According to PBEsol, the (10-11) surface of Fe2Ni (P-3m1) (5.9 Å film) has a near-Fermi-level density of states (DOS, window half-width ≈ 0.2 eV) of 1.118 states/eV per atom, a spin polarization around the Fermi energy of -68.34 % and a largest atomic spin magnetic moment of 2.793 Bohr magnetons. According to r2SCAN, the Cu6 Ni1 (100) surface (C2/m) (film 8.3 angstroms in thickness) has a near-Fermi-level density of states (DOS, window half-width ≈ 0.2 eV) of 0.403 states/eV per atom. At the PBE level, the C54-titanium disilicide (010) surface (film 6.1 angstroms in thickness) shows a near-Fermi-level density of states (DOS, window half-width ≈ 0.2 eV) of 0.603 states/eV per atom. According to PBEsol, Mo1 N2 Nb1 (P-6m2) has a near-Fermi-level density of states (DOS, window half-width ≈ 0.2 eV) of 0.442 states/eV per atom, an avg. Fermi velocity v_F of 4.009 10⁵ m/s, a G_H of 156.7 GPa, a Young's modulus E in the Hill approximation of 409.7 GPa, a second-order elastic constant C11 of 607.0 GPa and a second-order elastic constant C12 of 240.6 GPa. According to LDA, the Si4 Ta1 W1 (100) surface (Cmmm) (film 9.2 angstroms in thickness) has a near-Fermi-level density of states (DOS, window half-width ≈ 0.2 eV) of 0.539 states/eV per atom. According to PBE, the Ag1 Ti2 (001) surface (I4/mmm) (film 6.0 angstroms in thickness) has a near-Fermi-level density of states (DOS, window half-width ≈ 0.2 eV) of 2.407 states/eV per atom. At the PBEsol level, the (001) surface of Ti3O5 (Cmcm) (9.9 Å film) shows a near-Fermi-level density of states (DOS, window half-width ≈ 0.2 eV) of 0.475 states/eV per atom and a largest atomic spin magnetic moment of 0.000 Bohr magnetons. At the PBEsol level, the (110) surface of WGeSi (I4mm) (11.6 Å film) shows a near-Fermi-level density of states (DOS, window half-width ≈ 0.2 eV) of 0.630 states/eV per atom. At the PBE level, the (001) surface of AgZr2 (I4/mmm) (6.1 Å film) shows a near-Fermi-level density of states (DOS, window half-width ≈ 0.2 eV) of 1.934 states/eV per atom. At the r2SCAN level, the (110) surface of RuNiAl2 (P4/mmm) (10.5 Å film) shows a near-Fermi-level density of states (DOS, window half-width ≈ 0.2 eV) of 0.450 states/eV per atom. At the LDA level, the perovskite YTiO3 (001) surface (film 5.2 angstroms in thickness) shows a near-Fermi-level density of states (DOS, window half-width ≈ 0.2 eV) of 0.507 states/eV per atom. According to r2SCAN, cobalt aluminide (CoAl) (C2/m) has a near-Fermi-level density of states (DOS, window half-width ≈ 0.2 eV) of 0.588 states/eV per atom, an avg. Fermi velocity v_F of 2.981 10⁵ m/s, a spin polarization around the Fermi energy of -28.07 % and a largest atomic spin magnetic moment of 0.906 Bohr magnetons. At the PBE level, Co2 Fe1 Si1 (Fm-3m) (remark: doubtful) shows a near-Fermi-level density of states (DOS, window half-width ≈ 0.2 eV) of 0.827 states/eV per atom and a spin polarization around the Fermi energy of -55.94 %. According to r2SCAN, Ge2 Sb1 V1 (R3m) has a near-Fermi-level density of states (DOS, window half-width ≈ 0.2 eV) of 0.760 states/eV per atom and an avg. Fermi velocity v_F of 2.463 10⁵ m/s. At the PBEsol level, Co1 Ge1 Ni1 Si1 (P2_1/m) shows a near-Fermi-level density of states (DOS, window half-width ≈ 0.2 eV) of 0.400 states/eV per atom. According to RPBE, the body-centered cubic potassium metal (111) surface (film 7.6 angstroms in thickness) has a near-Fermi-level density of states (DOS, window half-width ≈ 0.2 eV) of 0.875 states/eV per atom. At the PBE level, the 1T-palladium ditelluride (10-10) surface (film 10.6 angstroms in thickness) (remark: doubtful) shows a near-Fermi-level density of states (DOS, window half-width ≈ 0.2 eV) of 0.312 states/eV per atom. According to PBEsol, the P1 Sb1 W1 (010) surface (Cmc2_1) (film 12.1 angstroms in thickness) (remark: doubtful) has a near-Fermi-level density of states (DOS, window half-width ≈ 0.2 eV) of 0.363 states/eV per atom. At the r2SCAN+rVV10 level, CuAu-type NaBi shows a near-Fermi-level density of states (DOS, window half-width ≈ 0.2 eV) of 0.345 states/eV per atom and an avg. Fermi velocity v_F of 11.21 10⁵ m/s. At the PBE level, Co2NiAl (I4/mmm) shows a near-Fermi-level density of states (DOS, window half-width ≈ 0.2 eV) of 1.214 states/eV per atom, an avg. Fermi velocity v_F of 2.223 10⁵ m/s, a spin polarization around the Fermi energy of -69.47 % and a largest atomic spin magnetic moment of 1.278 Bohr magnetons. According to r2SCAN, the Co1 Fe2 V1 (110) surface (P4/mmm) (film 8.1 angstroms in thickness) (remark: doubtful) has a near-Fermi-level density of states (DOS, window half-width ≈ 0.2 eV) of 0.728 states/eV per atom, a spin polarization around the Fermi energy of -25.14 % and a largest atomic spin magnetic moment of 2.676 Bohr magnetons. According to PBE, the (10-10) surface of MoC (P63/mmc) (10.1 Å film) has a near-Fermi-level density of states (DOS, window half-width ≈ 0.2 eV) of 0.412 states/eV per atom. According to LDA, the Co1 Mn1 Ni1 Pt1 (110) surface (Pmm2) (film 8.5 angstroms in thickness) has a near-Fermi-level density of states (DOS, window half-width ≈ 0.2 eV) of 1.288 states/eV per atom, a spin polarization around the Fermi energy of -25.52 % and a largest atomic spin magnetic moment of 3.653 Bohr magnetons. According to PBE, the (311) surface of Ru (Fm-3m) (9.2 Å film) has a near-Fermi-level density of states (DOS, window half-width ≈ 0.2 eV) of 1.406 states/eV per atom. At the PBE level, the orthorhombic molybdenum monoboride (001) surface (film 7.7 angstroms in thickness) shows a near-Fermi-level density of states (DOS, window half-width ≈ 0.2 eV) of 0.675 states/eV per atom. At the PBE level, the Co2 Si2 Ti1 V1 (100) surface (Pmn2_1) (film 5.4 angstroms in thickness) shows a near-Fermi-level density of states (DOS, window half-width ≈ 0.2 eV) of 1.132 states/eV per atom. According to PBE, the Al1 Si2 Y2 (100) surface (Immm) (film 6.1 angstroms in thickness) has a near-Fermi-level density of states (DOS, window half-width ≈ 0.2 eV) of 0.738 states/eV per atom. At the PBE+D3(BJ) level, a free-standing 2D crystal of Hf1 S4 V1 (P2/m) (1-layer-thick film) shows a near-Fermi-level density of states (DOS, window half-width ≈ 0.2 eV) of 0.456 states/eV per atom, a spin polarization around the Fermi energy of 91.29 % and a largest atomic spin magnetic moment of 1.029 Bohr magnetons. At the PBE level, TiCrO4 (Cmmm) shows a near-Fermi-level density of states (DOS, window half-width ≈ 0.2 eV) of 0.281 states/eV per atom, a spin polarization around the Fermi energy of 100 % and a largest atomic spin magnetic moment of 1.989 Bohr magnetons. According to PBE, O1 S2 Ti2 (P-6m2) has a near-Fermi-level density of states (DOS, window half-width ≈ 0.2 eV) of 0.940 states/eV per atom. According to PBE, the Al3 Cu2 (10-10) surface (P-3m1) (film 10.8 angstroms in thickness) (remark: doubtful: the k-mesh, or the interpolation on it, may be too coarse) has a near-Fermi-level density of states (DOS, window half-width ≈ 0.2 eV) of 0.375 states/eV per atom. According to PBE, the Co1 Cu1 Ni1 (100) surface (I4mm) (film 3.7 angstroms in thickness) has a near-Fermi-level density of states (DOS, window half-width ≈ 0.2 eV) of 1.243 states/eV per atom, a spin polarization around the Fermi energy of -73.79 % and a largest atomic spin magnetic moment of 1.903 Bohr magnetons.